low-cristobalite SiO₂(101) with 4.9 NH₂ per square nanometre, etch step (*O)2Si(OH)2 + H2O(g) → (*O)Si(OH)3 + *OH (H2O breaking the Si-O back bond; once the site has reacted with 1 H2O), 1.63 nm² surface cell
functional: HSE06-D3(BJ)//r2SCAN+rVV10
remark: not checked against measurements; the surface is metastable, as it has a lower form
adsorption energy ΔE_ads of the unreacted species (more negative = more strongly bound): -0.50 eV
E_rxn (product minus isolated reactants): 0.14 eV
reaction energy at the most favourable site found (product relative to separated reactants): -0.23 eV